formula; space group; case; method; remark; result; observed
MgZn2WAs4; I-42m; -; HSE; -; near-Fermi-level density of states (DOS, window half-width ≈ 0.2 eV) 0.030 states/eV per atom; -
ordered Ga0.25Al0.75As0.5Sb0.5; Cm, No. 8; -; PBEsol+D3(BJ); -; volume per atom 25 Å³ per atom; -
Sr2GaSi; Amm2, No. 38; -; r²SCAN; doubtful; electron-phonon resistivity at 300 K 74 μΩ-cm; -
zinc-blende beryllium oxide; -; ε_biax = +2% in the (110) plane, all other strains zero; MS-B86bl; -; "E(ε) − E(0) 8.663 meV per atom; average in-plane stress (tensile positive) 9.981 GPa"; -
antiperovskite Ni3CuN; -; -; HSE12; -; theoretical band-gap energy 0.0 eV; band gap 0 eV (perovskite, a metal, no gap)
magnesium boron nitride (Mg3BN3); P4/mmm, No. 123; biaxial ε∥ = +3%, (001) plane; r²SCAN0; -; theoretical band-gap energy 2.0 eV; -
Nb3CN2; Cm, No. 8; -; GGA-PBEsol; -; enthalpy of formation -1.0 eV/atom; -
wolframite-type zinc molybdate; -; -; DD-RSH-CAM; -; theoretical minimum direct band gap 4.754 eV; band gap 3.22 eV (wolframite)
AgCuHgSnSe4; I-4, No. 82; -; PET-OMAD-S (machine-learned potential); -; volume per atom 26 Å³ per atom; -
Na2YBiO4; P2/m; -; GGA-PBEsol; -; theoretical band-gap energy 2.1 eV; -
CuAu4Sn; C2/m, No. 12; -; GGA-PBEsol; doubtful: the cells may differ in a second way, such as a distortion that only some of them made, so their differences needn't come from the stated change; "average distance from Cu to its 12 nearest neighbors 2.871 Å; average distance from Au to its 12 nearest neighbors 2.928 Å"; -
YScAu2Ge2; P3m1, No. 156; biaxial ε∥ = +0.8%, (0001) plane; rev-vdW-DF2; -; volume per atom 20 Å³ per atom; -
BiSbTe5; Cm, No. 8; -; GW (G0W0 from PBEsol); -; theoretical minimum direct band gap 0.685 eV; -
RbZnSbCl6; P312; -; r²SCAN; -; me* 1.32 mₑ; -
Zn2Hg3STe4; Cm; -; GGA-PBEsol; -; ΘD (elastic) 169.9 K; -
ordered Ru2ZnSn0.5Ge0.5; P4/mmm, No. 123; -; GGA-PBEsol; -; "elastic stiffness coefficient c33 303.4 GPa; elastic stiffness coefficient c44 122.9 GPa; Poisson's ratio from the Hill-averaged bulk and shear moduli 0.311; polycrystalline longitudinal sound velocity 5.647 km/s; shear sound speed (polycrystalline) 2.956 km/s; ΘD (elastic) 408.8 K"; -